trigonal ordered In0.5Ga0.5N(11-20) (P3m1), 8.4 Å film | r2SCAN+D4 | electron affinity: 4.50 eV
Cd2ZnS2Se (I-4m2), (100) surface, 4.1 Å film | PBEsol+D3 | electron affinity: 3.46 eV
monoclinic HfPt2S6 (C2/m), ultrathin sheet, 1 layer | r2SCAN+rVV10 | electron affinity: 4.87 eV
trigonal BiITe (P3m1), ultrathin sheet, 3 layers | PBE+D4 (remark: doubtful) | electron affinity: 3.83 eV
tetragonal O2Zr(100), 10.7 Å film | PBE | electron affinity: 2.13 eV [lab value: O2Zr (phase not stated): electron affinity 2.4 eV]
monoclinic PtSe6SnTi (Cm), ultrathin sheet, 3 layers | PBE+D3(BJ) | electron affinity: 4.89 eV
α-PbO2-type GeO2(010) (Pbcn), 5.4 Å film | PBE | electron affinity: 6.18 eV
InGaAl2N4 (I-4), (100) surface, 11.3 Å film | LDA | electron affinity: 4.67 eV